Simulation summary

compound & symmetry & theory & remark & energy relative to the composition-weighted average of LaZnHfAs3 and LaHgHfAs3 in their P21/m forms [meV atom⁻¹] \\
\hline
Hf2HgZnLa2As6 & Pm & HSE03 & doubtful: the cell and its end members may not have kept one structure & 1.564 \\